Q: What does r2SCAN meta-GGA give for an N dangling bond (backed by three Al) with added H near the interface of Al2O3 on Al0.25Ga0.75N(0001) (1.3 Å into the Al0.25Ga0.75N from interface 2, the N face, (000-1), of Al0.25Ga0.75N against Al2O3) (remark: one site in one model; this method missed its lab check)?
A: The length of the N-H bond, charge 0 is 1.027 angstrom, the nitrogen–hydrogen harmonic stretching wavenumber, charge state 0 is 3366 cm-1, the anharmonic nitrogen-hydrogen stretching wavenumber, charge 0 is 3216 cm-1, the harmonic N–D stretching frequency, charge state 0 is 2460 cm-1 and the anharmonic N-D LVM wavenumber, q = 0 is 2379 cm-1.

Task: estimate the ωB97X-D3(BJ) result for gaseous HiPr-amd (name: N,N'-diisopropylacetamidine).
Answer: N–H bond length 1.006 angstrom

Q: What does r2SCAN meta-GGA give for a regular Si-Si bond with added NH near the interface of nitrided SiO2 on Si(001) (1.2 Å from interface 1 on the Si side) (remark: one site in one model; this method missed its lab check)?
A: The length of the N-H bond, charge 0 is 1.020 angstrom, the nitrogen–hydrogen harmonic stretching wavenumber, charge state 0 is 3440 cm-1, the anharmonic nitrogen-hydrogen stretching wavenumber, charge 0 is 3290 cm-1, the harmonic N–D stretching frequency, charge state 0 is 2514 cm-1 and the anharmonic N-D LVM wavenumber, q = 0 is 2433 cm-1.

Q: What does r2SCAN meta-GGA give for an N dangling bond (backed by three Ga) with added H near the interface of Al2O3 on GaN(0001) (in the GaN, 1.3 Å away from interface 2 with Al₂O₃, nitrogen face (000-1)) (remark: one site in one model; this method missed its lab check)?
A: The length of the N-H bond, charge 0 is 1.022 angstrom, the nitrogen–hydrogen harmonic stretching wavenumber, charge state 0 is 3415 cm-1, the anharmonic nitrogen-hydrogen stretching wavenumber, charge 0 is 3266 cm-1, the harmonic N–D stretching frequency, charge state 0 is 2496 cm-1 and the anharmonic N-D LVM wavenumber, q = 0 is 2415 cm-1.

Q: What does r2SCAN meta-GGA give for V_O with NH added, near the amorphous Al₂O₃/amorphous InGaZn₄O₇ interface (0.2 Å from interface 1 on the amorphous Al₂O₃ side) (remark: one site in one model; this method missed its lab check)?
A: The length of the N-H bond, charge 0 is 1.007 angstrom, the nitrogen–hydrogen harmonic stretching wavenumber, charge state 0 is 3584 cm-1, the anharmonic nitrogen-hydrogen stretching wavenumber, charge 0 is 3434 cm-1, the harmonic N–D stretching frequency, charge state 0 is 2619 cm-1 and the anharmonic N-D LVM wavenumber, q = 0 is 2538 cm-1.

Task: estimate the r2SCAN meta-GGA result for a Si dangling bond (backed by two Si and one O) with added NH2 near the interface of HfO2 on Si(001) (0.5 Å beneath the top (001) surface of Si in contact with HfO₂, interface 1) (remark: one site in one model; this method missed its lab check).
Answer: length of the N-H bond, charge 0 1.017 angstrom, nitrogen–hydrogen harmonic stretching wavenumber, charge state 0 3455 cm-1, anharmonic nitrogen-hydrogen stretching wavenumber, charge 0 3287 cm-1, harmonic N–D stretching frequency, charge state 0 2525 cm-1 and anharmonic N-D LVM wavenumber, q = 0 2435 cm-1